Calculations on potassium aurate(III) (KAuO2) in No. 63 (+1.5% (001) biaxial strain, out-of-plane dimension fixed) with HSE06 yield a computed energy band gap of 3.21 eV.

Calculations on CdGa2GeAs4 in I-42m with MACE-MPA-0 (machine-learned potential) yield a mean atomic volume of 25.1 Å^3/atom.

Calculations on Ag2PbGeCl6 in R3 with r2SCAN yield a static k value of 11.9.

Calculations on lime (calcia) with r2SCAN yield a lattice constant a of 4.809 Å, a theoretical density of 3.349 g/cm^3, an average nearest-neighbor distance of 2.405 Å, a d_min(O–first shell) of 2.405 Å and a maximum distance from O to its first-shell neighbors of 2.405 Å. As measured, it has a = 4.811 Å and a density of 3.35 g/cm³ (theoretical density).

Calculations on Zr2Ta2CoIrSi4 in C222 with PBEsol yield a wavenumber of the lowest-lying optical phonon at the Brillouin zone centre (negative if imaginary) of 24.76 1/cm.

Calculations on YTeI in No. 59 with PET-OMAD-S+D3(BJ) (machine-learned potential) (remark: without LO-TO splitting) yield a highest optical phonon frequency at Γ of 191 1/cm.

With HSE06, we obtain for Mg2AlSn intermetallic in No. 139 a mean atomic volume of 21.1 Å^3/atom.

With rSCAN, we obtain for CaPdCu4 intermetallic in No. 216 (remark: doubtful: it includes the strain energy of another functional's geometry) an E_form of -0.20 eV atom⁻¹.

With r2SCAN, we obtain for La2CoNiSe6 in R-3 a N(E) within ~0.4 eV of E_F of 0.512 states/eV per atom.

Calculations on Zr2CrAu intermetallic in No. 225 with PBEsol yield an E_form of -0.09 eV atom⁻¹.

Calculations on HgZn3S2Te2 in No. 160 with r2SCAN yield a wavenumber of the lowest-lying optical phonon at the Brillouin zone centre (negative if imaginary) of 18.81 1/cm.

With r2SCAN, we obtain for Ca4BiS2Br in No. 139 a static k value of 18.7.